formula & system & functional & remark & infrared intensity (per cell, field normal to the surface) [km/mol] \\
\hline
Si(001)-2×1 surface without adsorbates & band of the Si-H stretch of SiH bonded to C and two Si (one mode per cell) at the reacting site after the step SiH4(g) → SiH3* + H* (at the two atoms of one dimer (bare Si and bare C)), supercell cross-section 2.4 nm² & r2SCAN+rVV10 & not checked against measurements; this method's intensities are noisy on Si and Ge, and weak ones by twofold or more; the structure has an imaginary mode, so may not be a minimum; the product may have lower forms & 14 \\